Crystal & System & Functional & Remark & Result \\
\hline
SiH₂F* → SiHF* + H* on Co/Si-terminated CoSi(100) & - & r2SCAN+rVV10//rev-vdW-DF2 & not checked against measurements; the slab's lower magnetic state isn't used & reaction energy (each species adsorbed separately) 0.21 eV \\
amorphous In-Ga-Zn oxide (In:Ga:Zn = 10:1:1) & O atom (bonded to 3 In at 2.04 to 2.23 Å), defect-free, quenched sample 3 & r²SCAN & such values missed their lab check; a learned potential made the glass & quadrupole coupling C_Q of ¹⁷O -3.31 MHz; field-gradient asymmetry η 0.80 \\
CH₃C(CH₂)CH₃ transfer from adsorbed Ta(CH₃C(CH₂)CH₃)(CH₃)₃Cl to the Al-terminated Al₃Ta(110) surface to leave adsorbed Ta(CH₃)₃Cl & - & RPBE//rev-vdW-DF2 & - & activation barrier from the adsorbed reactant 0.21 eV \\
bond scission of adsorbed BF₃ that gives BF₂* and F* on iridium (211) & - & harmonic transition-state theory on RPBE//rev-vdW-DF2 & - & log10 of the backward rate constant in s⁻¹ (300 °C, per site at unit coverages) 9.8; log10 of the reaction probability per collision from the gas (300 °C) -8.5 \\